Calculated properties

[AM05] half-Heusler MgCuSn: density of states within about 0.4 eV of the Fermi level = 0.326 states/eV per atom
[DFT-PBE] In₃Al₃P₃Sb₂As (P31m, No. 157): volume = 26.8 Å³/atom
[HSE06@PBE] corundum-type In₂O₃ (0001) surface, 9.7 Å film: electron affinity = 4.65 eV; vs observed: In2O3 (Ia-3): electron affinity 4.5 eV
[PET-OMat-S (machine-learned potential)] AuP₂I (Pmma, No. 51): highest zone-centre vibration of the computed cell = 415.0 cm⁻¹
[DFT-PBEsol] ordered GeZr₀.₅Ti₀.₅O₃ (I4mm, No. 107): mean electron effective mass = 0.43 m_e
[DFT-PBEsol] Mo₂WSe₃Te₃, 2D sheet (remark: doubtful): electron affinity = 4.10 eV
[PW91] GaAlN2, (11-20) film, about 8 Å thick, with In for the outermost Al: ionization energy = 5.51 eV
[MACE-MPA-0 (machine-learned potential)] ordered Hf₀.₅Zr₀.₅NbO₄ (P422, No. 89), neutral Hf_Nb, 24-atom cell, from the pure elements: formation energy = -3.95 eV
[DFT-r2SCAN] ordered Al₀.₇₅In₀.₂₅ (I4/mmm, No. 139), neutral v_Al (site 1 of 2), 36-atom cell: density of states within about 0.4 eV of the Fermi level = 0.422 states/eV per atom
[SevenNet-l3i5+D3(BJ) (machine-learned potential)] SnPtS₂Se₂ (Pm, No. 6) (remark: without LO-TO splitting): highest zone-center phonon frequency = 285 cm-1
[rev-vdW-DF2] 2H-WTe₂ (P6₃/mmc, No. 194), 2D sheet, 4 layers: ionization energy = 4.80 eV
[DFT-HSE06] EuO, (110) film, about 9 Å thick, with Gd for the outermost Eu (remark: doubtful: this k-mesh is coarse for a metal): work function = 3.20 eV